formula & space group & functional & remark & result \\
\hline
Sr-Cu compound SrCu & R3̄m & rev-vdW-DF2 & doubtful & average Fermi velocity 4.305 10⁵ m/s \\
MnCo2Al & Fm-3m & vdW-DF-C09 & - & average Fermi velocity 1.510 10⁵ m/s; spin polarization around the Fermi energy 85.67 %; largest on-site spin moment 2.508 μ_B \\